DFT results

1. SiO2 on the polar faces of GaN, Ga dangling bond (backed by three N) (charge 0; spin moment 1 μB; 0.7 Å into the GaN from the interface at the Ga face (0001) of GaN; nearest its centre are Ga at 0.0 Å, N at 2.0 Å and N at 2.0 Å) in a stack: PBEsol on HSE06 geometries (remark: atoms' shifts narrowly missed their lab check; one small model of the interface) defect-induced initial-state Ga 2p binding-energy shift for one atom 3.2 Å from the defect center (higher-valued of 2 site types at that distance) 0.07 eV, initial-state Ga 2p XPS shift produced by the defect at a single atomic site 3.3 Å from its center 0.06 eV, initial-state O 1s XPS shift produced by the defect at a single atomic site 3.3 Å from its center 0.06 eV, initial-state N 1s XPS shift produced by the defect at a single atomic site 3.4 Å from its center 0.03 eV, initial-state O 1s XPS shift produced by the defect at a single atomic site 3.4 Å from its center 0.14 eV